cubic Cs2LiAlBr6 (cesium lithium aluminum bromide) in Fm-3m; r²SCAN+rVV10; mean Cs Bader volume: 35.4 Å3; mean Li Bader volume: 4.1 Å3; mean Al Bader volume: 5.1 Å3; mean Br Bader volume: 36.0 Å3
Rb2KScF6 in P21/c; r2SCAN meta-GGA; n(Rb 4p) per atom summed over filled states: 6.0; occupied Rb 4p band centre relative to the VBM: -6.79 eV; n(K 3p) per atom summed over filled states: 6.0; occupied K 3p band centre relative to the VBM: -8.96 eV; n(Sc 3d) per atom summed over filled states: 1.0; occupied Sc 3d band centre relative to the VBM: -1.39 eV